Computed values

[r2SCAN+rVV10] Mn2P (P4/nmm): ρ_calc = 6.20 g/cm3, energy relative to the most stable decomposition products = 6 meV/atom, cohesion energy = 4.07 eV per atom, electronic density of states at the Fermi level N(E_F) = 0.44 per eV per atom; vs expt.: Mn2P (P-62m): density 6.33 g/cm³
[r2SCAN+U] orthorhombic Fe1 O4 Sb1 (Cmm2, No. 35): ρ_calc = 6.02 g/cm3, energy relative to the most stable decomposition products = 7 meV/atom; vs expt.: Fe1 O4 Sb1 (rutile, P42/mnm): density 6 g/cm³ (powder)
[r²SCAN] cubic In1 Lu1 Rh2 (Fm-3m, No. 225): ρ_calc = 11.84 g/cm3, energy relative to the most stable decomposition products = 7 meV/atom, cohesion energy = 5.25 eV per atom, electronic density of states at the Fermi level N(E_F) = 0.23 per eV per atom
[r²SCAN] orthorhombic Br2 Mg3 S4 Si1 (Pnma, No. 62): ρ_calc = 2.96 g/cm3, energy relative to the most stable decomposition products = 18 meV/atom, cohesion energy = 3.85 eV per atom
[r2SCAN+rVV10] tetragonal Ba4 K1 O1 Sb3 (I4/mcm, No. 140): ρ_calc = 4.98 g/cm3, energy relative to the most stable decomposition products = -49 meV/atom, cohesion energy = 3.92 eV per atom
[r²SCAN] cubic Mn1 Pd1 Rh1 Sn1 (F-43m, No. 216): ρ_calc = 10.07 g/cm3, energy relative to the most stable decomposition products = 46 meV/atom, cohesion energy = 4.52 eV per atom, electronic density of states at the Fermi level N(E_F) = 0.59 per eV per atom
[r2SCAN+D4] triclinic Br4 Cl3 Ga1 Ge2 (P-1, No. 2): ρ_calc = 3.47 g/cm3, energy relative to the most stable decomposition products = 15 meV/atom
[r²SCAN] tetragonal Co6 Fe4 Mn5 Si5 (I-4, No. 82): ρ_calc = 7.64 g/cm3, energy relative to the most stable decomposition products = 59 meV/atom, cohesion energy = 4.67 eV per atom, electronic density of states at the Fermi level N(E_F) = 0.48 per eV per atom